Simulation summary

Task: estimate the r²SCAN+D3(BJ)-ATM+SOC result for HfTiB4 (Immm).
Answer: density of states within about 0.2 eV of the Fermi level 0.122 states/eV per atom

Q: What does LDA give for trigonal RhPt$_2$Sn$_2$ (P$\bar{3}$m1)?
A: The density of states within about 0.2 eV of the Fermi level is 0.574 states/eV per atom.

Q: What does HISS give for tetragonal CuCo$_2$Al$_3$ (P4/mmm)?
A: The density of states within about 0.2 eV of the Fermi level is 0.212 states/eV per atom, the shear modulus (Hill average) is 116.0 GPa, the Young's modulus (Hill average) is 283.7 GPa, the elastic constant C11 is 336.5 GPa, the elastic constant C12 is 103.4 GPa and the elastic constant C13 is 116.7 GPa.

Q: What does PBEsol give for Hf2Rh (I4/mcm)?
A: The density of states within about 0.2 eV of the Fermi level is 1.332 states/eV per atom, the elastic constant C11 is 180.8 GPa, the elastic constant C12 is 195.0 GPa, the elastic constant C13 is 92.01 GPa, the elastic constant C33 is 164.3 GPa and the elastic constant C44 is -2.22 GPa.